Computed values

CrI$_{2}$ (chromium iodide) (Cmc2$_{1}$)
functional: r²SCAN+rVV10
net magnetization: 0.00 Bohr magnetons per atom

Cs$_{2}$SnS$_{3}$ (cesium tin sulfide) (C2/m)
functional: r²SCANh
net magnetization: 0.00 Bohr magnetons per atom

Rb2CN2 (C2/m)
functional: DFT-r2SCAN
net magnetization: 0.00 Bohr magnetons per atom

Rb$_{2}$LiAlSb$_{2}$ (rubidium lithium aluminum antimonide) (Ibam)
functional: DFT-PBE
net magnetization: 0.00 Bohr magnetons per atom

Ca$_{2}$CoGe$_{2}$ (calcium cobalt germanide) (C2/m)
functional: DFT-r2SCAN
net magnetization: 0.00 Bohr magnetons per atom

SOCl$_{2}$ (Cm)
functional: r²SCAN+D4
net magnetization: 0.00 Bohr magnetons per atom

Ta$_{5}$GeC$_{4}$ (P$\bar{6}$m2)
functional: DFT-r2SCAN
net magnetization: 0.00 Bohr magnetons per atom

AgHgVO4 (C2)
functional: DFT-PBE
net magnetization: 0.00 Bohr magnetons per atom